Calculated properties

| compound | symmetry | case | method | ionization potential (IP) [eV] |
|---|---|---|---|---|
| TeO2(010) slab | Ima2, #46 | 13.1 Å film | LAK | 7.10 |